First-principles data

PBEsol on HSE06 geometries predicts that an O–F defect pair (O_i–F_i) in silicon (charge 0, spin 1/2, about Cs symmetry, nucleus: Si with 4 Si at 2.33 to 2.36 Å, 5.45 Å from the atom with the most spin) (remark: this charge is never the stable one; the isotropic part lacks core polarization) has an isotropic HFCC of ²⁹Si of -22.4 MHz and an anisotropic ²⁹Si hyperfine constant b (A∥ = a + 2b) of -0.48 MHz.
DFT-HSE06 gives a C–Al defect pair (C_N–Al_Si) in β-silicon nitride (space group #176) (charge +1, spin 1/2, on the N site with 3 Si at a mean 1.73 Å, about C1 symmetry, nucleus: Si with 3 N at 1.71 to 1.73 Å and 1 C at 1.93 Å, 1.93 Å from the atom with the most spin, the higher in isotropic coupling's size of 2 such) (remark: the isotropic part lacks core polarization) an isotropic HFCC of ²⁹Si of 21.1 MHz and an anisotropic ²⁹Si hyperfine constant b (A∥ = a + 2b) of -1.86 MHz.